Simulation summary

r²SCAN gives cubic LiBa₂IO₆ (Fm3̄m, No. 225) a shear modulus of 47 GPa and a Young's modulus of 120 GPa.
r²SCAN predicts that cubic BaCaAlTaO₆ (F4̄3m, No. 216) has a magnetic moment of 0.00 μB per atom.